## Nb2C (P-3m1), (11-20) surface, 6.2 Å film
PBEsol results
⟨dNN⟩: 2.098 Å
height difference between the highest and lowest nuclei in the film: 4.521 Å
shortest interatomic distance: 2.062 Å

## Ti2N2ClBr (Pmm2), sheet, 3 layers
LDA results
remark: doubtful
VBM depth below vacuum: 5.88 eV

## tetragonal CuLaOTe(100) surface (P4/nmm), d_slab = 8.3 Å
PBEsol results
VBM depth below vacuum: 3.15 eV

## beta-AlCo(110) surface, d_slab = 8.0 Å
PBE results
DOS near EF (about ±0.2 eV): 0.747 states/eV per atom

## trigonal HfTaNbC₃ (hafnium tantalum niobium carbide) (P3̄m1), Ti substitutional on Hf, 1 of 6 replaced
PET-OMat-S (machine-learned potential) results
ΔE_sub: 0.39 eV

## tetragonal CaZnCd₂O₄ (calcium zinc cadmium oxide) (P4̄2m)
r²SCAN results
electron band mass: 0.25 m0

## HfZrC2 (R-3m), (11-20) surface, 6.6 Å film
PET-MAD-S 1.6 (machine-learned potential) results
surface energy per unit area: 3.51 J m⁻²

## BAs, Ge substitutional on As in a sheet, 1 of 16 replaced
PBE results
work function φ: 5.01 eV

## orthorhombic MnZrSrBaO₆ (Pmmm)
PET-OMat-S (machine-learned potential) results
remark: not the ground state
volume per atom: 13.5 Å^3/atom

## hexagonal InAl₃ intermetallic (P6₃/mmc), (0001)-oriented surface, d_slab = 7.7 Å
AM05 results
remark: doubtful: it includes the strain energy of another functional's geometry
surface energy per unit area: 0.61 J m⁻²

## monoclinic Hf₇TiC₅ (hafnium titanium carbide) (Cm)
PBEsol results
theoretical E_gap: 0.00 eV

## MgO (magnesium oxide), (110)-oriented surface, d_slab = 4.5 Å
r2SCAN+rVV10 results
VBM depth below vacuum: 4.64 eV
experiment: MgO (Fm-3m): ionisation energy 6.7 eV (MIES)